First-principles data

- melt-quenched amorphous InGaZnO4 (quench rate 3 K/ps), O atom (bonded to 2 In and 2 Zn; 3.89 Å from the defect) at interstitial H (charge +1; as a hydroxyl; nearest metals Ga at 2.3 Å, In at 2.5 Å, In at 2.8 Å, In at 3.1 Å and Zn at 3.2 Å): HSE06 on r2SCAN geometries (remark: such values missed their lab check; a learned potential made the glass; the sign means little, as η is near 1) ¹⁷O quadrupole coupling C_Q (eQV_zz/h) 2.03 MHz